{"formula": "CeRu4P12 (cerium ruthenium phosphide)", "sg": "Im-3", "case": "(211) face, P termination above P, P, P and Ru2P2, from the bulk band edges", "xc": "r2SCAN", "EA [eV]": 5.04}
{"formula": "L12 NbZn3", "case": "(111) face, NbZn3 termination above NbZn3", "xc": "r2SCAN", "E_vac − EF [eV]": 4.07}
{"formula": "rock-salt HgTe", "sg": "Fm-3m", "case": "(210) surface, ending in HgTe over HgTe", "xc": "r²SCAN+rVV10", "outward relaxation of surface Te atoms relative to the slab center [Å]": 0.06, "outward relaxation of surface Hg atoms relative to the slab center [Å]": -0.24}
{"formula": "Bi3(TeO6)(BO3)", "sg": "P63", "case": "V_Te, under the most favorable growth conditions for the defect", "xc": "r²SCAN with HSE06 band edges", "E_form at the VBM (q = -4) [eV]": 12.98, "E_form at the VBM (q = -6) [eV]": 16.83}
{"formula": "Aurivillius-phase SrBi2Ta2O9", "sg": "Cmc21", "case": "vanadium at the Ta position", "xc": "HSE06", "(−/2−) defect level above the top of the valence band [eV]": 2.84, "(−/2−) defect level below the bottom of the conduction band [eV]": 0.93}
{"formula": "Sr2WO5 (strontium tungsten oxide)", "sg": "C2/c", "case": "(11-2) face, O termination above 2 O, 2 O and 2 Sr", "xc": "r2SCAN", "outward relaxation of surface O atoms relative to the slab center [Å]": -0.05}
{"formula": "beta-Si3N4", "sg": "P63/m", "case": "Al on Si's site next to Mg on Si's site", "xc": "HSE06", "Eb (Al_Si⁰ + Mg_Si⁰ ⇌ (Al_Si–Mg_Si)⁰, positive = bound) [eV]": 0.47, "Eb (Al_Si⁰ + Mg_Si⁻ ⇌ (Al_Si–Mg_Si)⁻, positive = bound) [eV]": 0.48, "Eb (Al_Si⁻ + Mg_Si⁻ ⇌ (Al_Si–Mg_Si)²⁻, positive = bound) [eV]": -0.30, "Eb (Al_Si⁻ + Mg_Si²⁻ ⇌ (Al_Si–Mg_Si)³⁻, positive = bound) [eV]": -1.45}
{"formula": "AgMnSnS4 (silver manganese tin sulfide)", "sg": "Imma", "case": "(011) face, Sn termination above Ag, from the bulk band edges", "xc": "r2SCAN", "EA [eV]": 4.46}
{"formula": "ordered Si0.5Ge0.5", "sg": "F-43m", "case": "Br_i migration, ordered zinc-blende, charge state -1", "xc": "r2SCAN", "migration barrier in all three dimensions [eV]": 1.33}
{"formula": "anatase TiO2", "sg": "I41/amd", "case": "V_O, under the most favorable growth conditions for the defect", "xc": "r²SCAN with HSE06 band edges", "remark": "further charges may be stable", "E_form at the VBM (q = +2) [eV]": -5.81, "E_form at the VBM (q = 0) [eV]": 1.34}
{"formula": "La0.5In1.5O3", "sg": "Ia-3", "case": "random alloy", "xc": "r2SCAN", "ΔEf [eV/atom]": -2.24}
{"formula": "hexagonal La2O3", "sg": "P-3m1", "case": "vacancy of La next to interstitial H", "xc": "PBE0", "(2−/4−) defect level above the top of the valence band [eV]": 4.50}